DFT results

The (10-10) surface of Ca3SeS2 (space group P-3m1) (ending in half a plane of CaSe over CaS, from the bulk band edges) was studied in HSE06, where its EA equals 2.21 eV.